Computed values

Q: What does PBEsol give for LaSF (space group Pnma)?
A: The lowest ω$_{opt}$(Γ) (< 0 if imaginary) is 45.15 1/cm, the average lattice thermal conductivity at 300 K is 5.211 W m-1 K-1 and the isotopically pure lattice thermal conductivity κ$_{pure}$ at 300 K, averaged over x, y and z is 5.215 W m-1 K-1.